DFT results

Q: What does DFT-HSE06 give for the neutral Cd_Mg defect in Mg2Cd3S5 (magnesium cadmium sulfide) (No. 44) (30 atoms/cell)?
A: The theoretical largest gap near EF is 2.683 eV and the theoretical energy of the lowest unoccupied state relative to the highest occupied state is 2.683 eV.

Q: What does r²SCAN+D3(BJ)-ATM give for the neutral V_Hf defect in HfTaPd6 intermetallic (No. 194) (48 atoms/cell)?
A: The near-Fermi-level density of states (DOS, window half-width ≈ 0.4 eV) is 0.287 states/eV per atom.

Task: estimate the rSCAN result for the neutral Cr_Co defect in Cr2Co intermetallic (No. 139) (27 atoms/cell).
Answer: near-Fermi-level density of states (DOS, window half-width ≈ 0.4 eV) 0.928 states/eV per atom

Q: What does HISS give for a (10-10)-oriented film of ScZr2Zn6 intermetallic (thickness ≈ 13 Å, indexed as {11-20} in the underlying hexagonal cell, Mg substituted for the outermost Zn)?
A: The E_vac − EF is 3.96 eV.

Q: What does DFT-r2SCAN give for Y4SiSeS2 (No. 10)?
A: The lattice parameter a is 6.930 Å, the lattice parameter b is 4.012 Å and the cell length c is 7.000 Å.

Task: estimate the DFT-r2SCAN result for the Ge_Al defect (site 1 of 5) in InAl5AsSb5 (No. 156) (1 out of 20) (remark: doubtful: the moment doesn't fit the electron count, so bands are partly filled on this k-mesh).
Answer: total magnetization of the cell 0.556 Bohr magnetons and largest atomic spin magnetic moment 0.086 Bohr magnetons

Q: What does DFT-r2SCAN give for CrAg8 intermetallic (No. 139) (remark: doubtful)?
A: The spin polarization near EF is -12.12 %.

Task: estimate the HSE12s result for a 2D form of TiCl3 (titanium chloride) (No. 15) (layer number N = 1) (remark: doubtful: this k-mesh is coarse for a metal).
Answer: E_vac − E_VBM 7.73 eV

Q: What does r²SCAN+D3(BJ) give for the neutral V_La defect (next to 2 Ir) in La5IrGa2 intermetallic (No. 55) (32 atoms/cell)?
A: The near-Fermi-level density of states (DOS, window half-width ≈ 0.4 eV) is 0.934 states/eV per atom.

Task: estimate the DFT-r2SCAN result for a (100)-oriented surface of Pd7In intermetallic (No. 139) (d_slab = 7.8 Å).
Answer: theoretical band gap 0.00 eV

Q: What does SevenNet-l3i5 (machine-learned potential) give for the As_S defect in LiLuS2 (lithium lutetium sulfide) (No. 166) (1 out of 14)?
A: The ΔE_sub is 2.73 eV.

Q: What does DFT-r2SCAN give for the Pt_Ni defect in CaNiGa4 intermetallic (No. 51) (1 out of 4)?
A: The near-Fermi-level density of states (DOS, window half-width ≈ 0.4 eV) is 0.285 states/eV per atom.

Q: What does DFT-PBEsol give for Cu2HgSnSe2Te2 (No. 42)?
A: The near-Fermi-level density of states (DOS, window half-width ≈ 0.4 eV) is 0.173 states/eV per atom.

Task: estimate the DFT (LDA) result for the Ti_W defect in WB2 (tungsten boride) (No. 166) (25% Ti doping).
Answer: near-Fermi-level density of states (DOS, window half-width ≈ 0.4 eV) 0.263 states/eV per atom

Task: estimate the DFT-HSE06 result for the Cd_Sb defect (site 2 of 3) in Ba2Rh3PdSb4 (barium rhodium palladium antimonide) (No. 21) (1 out of 12).
Answer: near-Fermi-level density of states (DOS, window half-width ≈ 0.4 eV) 0.444 states/eV per atom

Q: What does DFT-r2SCAN give for a neutral Ga-on-Mn antisite in MnRh4CuGa2 (P4/mmm) (32-atom cell, from the pure elements) (remark: not the ground state)?
A: The energy of formation is -0.66 eV.